DFT results

r2SCAN on HSE06 geometries predicts that In on Ga's site next to a vacancy of N in wurtzite GaN [P63mc] (charge +2, spin 1/2, about Cs symmetry, nucleus: Ga with 4 N at 1.92 to 1.95 Å, 3.22 Å from the atom with the most spin) has a nuclear quadrupole coupling constant (NQCC) of gallium-69 of 9.03 MHz and a ∫(ρ↑ − ρ↓) dV over the atom's Voronoi cell of 0.001 electrons.
r2SCAN on HSE06 geometries predicts that Al on Ga's site next to Zn on Ga's site in β-Ga2O3 [C2/m] (charge 0, spin 1/2, on the Ga site with 4 O at a mean 1.84 Å and the Ga site with 6 O at a mean 2.00 Å, about C1 symmetry, nucleus: Ga with 4 O at 1.83 to 1.86 Å, 3.22 Å from the atom with the most spin) has a nuclear quadrupole coupling constant (NQCC) of gallium-69 of 18.1 MHz and a ∫(ρ↑ − ρ↓) dV over the atom's Voronoi cell of -0.003 electrons.